First-principles data

| Compound | Functional | Remark | Static relative permittivity |
|---|---|---|---|
| melt-quenched amorphous Ge₄₉Sb₁₅Se₃₆ | DFT-r2SCAN | a learned potential made the glass | 23.6 |
| amorphous Si57Al30K13 oxide | DFT-r2SCAN | a learned potential made the glass | 5.31 |
| amorphous Zn72Mg17Al11 oxide | DFT-r2SCAN | a learned potential made the glass | 11.2 |